With HSE06 (relaxed in HSE06), we obtain for interstitial H in amorphous Sn-Zn-O with an Sn/Zn atomic ratio of 1/2 (remark: a learned potential made the glass; not checked against measurements) a standard deviation over sites of the lowest single-hop barrier (charge +1, the proton moves to another O) of 0.31 eV.
With HSE06 (relaxed in HSE06), we obtain for interstitial H in amorphous In-Sn oxide (In:Sn = 1:1) (remark: a learned potential made the glass; not checked against measurements) a standard deviation over sites of the lowest single-hop barrier (charge +1, the proton moves to another O) of 0.37 eV.
Calculations on an O vacancy capturing one H in amorphous In-Mg-O (In:Mg = 5:1) with DD-PBE0 (remark: a learned potential made the glass; not checked against measurements; in r2SCAN it would probably ionise first at some sites) yield a standard deviation over sites of the lowest single-hop barrier (charge +1, H moves among the metals) of 0.54 eV.
With HISS, we obtain for F_O in a-Ga2O3 (remark: a learned potential made the glass; not checked against measurements; a lower hop is often missed; one hop doesn't show how mobile it is) a standard deviation over sites of the lowest single-hop barrier (charge +1, F moves to another place) of 0.67 eV.
Calculations on one H trapped in an O vacancy in amorphous SnO2 with HISS (remark: a learned potential made the glass; not checked against measurements; in r2SCAN it would probably ionise first at some sites) yield a standard deviation over sites of the lowest single-hop barrier (charge +1, from H on metal to a hydroxyl) of 0.63 eV and a standard deviation over sites of the lowest single-hop barrier (charge +1, H moves among the metals) of 0.86 eV.
With HSE06 (relaxed in HSE06), we obtain for Cl on O's site in amorphous In-Ga-Zn oxide (In:Ga:Zn = 2:3:1) (remark: a learned potential made the glass; not checked against measurements; a lower hop is often missed; one hop doesn't show how mobile it is; the sites that gave a value needn't be typical) a standard deviation over sites of the lowest single-hop barrier (charge +1, Cl moves to another place) of 0.37 eV.
With HSE06 (relaxed in HSE06), we obtain for H_i in low-density a-InGaZnO4 (ρ = 4.75 g/cm³) (remark: a learned potential made the glass; not checked against measurements; in r2SCAN it would probably ionise first at some sites; a larger cell would probably lower r2SCAN's barrier at some sites) a standard deviation over sites of the lowest single-hop barrier (charge -1, from H on metal to a hydroxyl) of 0.34 eV.
Calculations on interstitial O in amorphous Ga-Zn-O with an Ga/Zn atomic ratio of 1/2 with r²SCAN (remark: a learned potential made the glass; not checked against measurements; it may sooner change its charge at some sites; a lower hop is often missed) yield a standard deviation over sites of the lowest single-hop barrier (charge -2, the spare oxide ion moves on) of 0.32 eV.
With HSE06 (relaxed in HSE06), we obtain for H at an interstitial site in amorphous In-Sn-Zn oxide (In:Sn:Zn = 4:1:1 at. ratio) (remark: a learned potential made the glass; not checked against measurements; in r2SCAN it would probably ionise first at some sites; a larger cell would probably lower r2SCAN's barrier at some sites) a standard deviation over sites of the lowest single-hop barrier (charge -1, H moves among the metals) of 0.29 eV.
With DD-PBE0, we obtain for O at an interstitial site in amorphous In-Ga-Zn oxide (In:Ga:Zn = 1:3:6 at. ratio) (remark: a learned potential made the glass; not checked against measurements; it may sooner change its charge at some sites; a lower hop is often missed) a standard deviation over sites of the lowest single-hop barrier (charge -2, the spare oxide ion moves on) of 0.36 eV.
With HSE, we obtain for interstitial O in amorphous In-Ga-Zn oxide (In:Ga:Zn = 3:1:2) (remark: a learned potential made the glass; not checked against measurements; it may sooner change its charge at some sites; a lower hop is often missed; the sites that gave a value needn't be typical) a standard deviation over sites of the lowest single-hop barrier (charge -2, the spare oxide ion moves on) of 0.38 eV.
Calculations on interstitial O in amorphous In-Zn-O with an In/Zn atomic ratio of 1/3 with HISS (remark: a learned potential made the glass; not checked against measurements; it may sooner change its charge at most sites; a lower hop is often missed) yield a standard deviation over sites of the lowest single-hop barrier (charge 0, the O-O bond passes to another pair of O) of 0.26 eV.